a-InGaZnO<sub>4</sub> at a low density of 5.24 g/cm³, Zn atom (bonded to 4 O; to 5 O without the defect; 2.65 Å from the defect) at an O vacancy holding one H (charge +1; as H on metal; the missing O was bonded to 2 Ga and 1 Zn; nearest metals Ga at 1.9 Å, Zn at 2.7 Å, Ga at 3.1 Å, Zn at 3.2 Å and Ga at 3.3 Å)
functional: LAK on r²SCAN geometries
remark: such values missed their lab check; a learned potential made the glass
electric quadrupole interaction constant C_Q(⁶⁷Zn): 16.1 MHz